Computed values

We ran DFT (r2SCAN) on ZnLa5Si3 (P-62m, hexagonal) and found that its nearest-neighbour Zn–Zn distance is 2.68 Å, its minimum La–Si interatomic distance is 3.08 Å, its minimum La–Zn interatomic distance is 3.08 Å and its nearest-neighbour La–La distance is 3.14 Å.

We ran r2SCAN+rVV10 on RhTl2NaCl6 (Fm-3m, cubic) and found that its minimum Rh–Cl interatomic distance is 2.33 Å, its minimum Na–Cl interatomic distance is 2.64 Å and its minimum Tl–Cl interatomic distance is 3.52 Å.

We ran DFT (r2SCAN) on Cs2ZrP2O8 (P-3m1, trigonal) and found that its minimum P–O interatomic distance is 1.51 Å, its minimum Zr–O interatomic distance is 2.08 Å and its minimum Cs–O interatomic distance is 3.00 Å.

We ran DFT (r2SCAN) on Au5Cu (Amm2, orthorhombic) and found that its minimum Cu–Au interatomic distance is 2.73 Å and its nearest-neighbour Au–Au distance is 2.78 Å.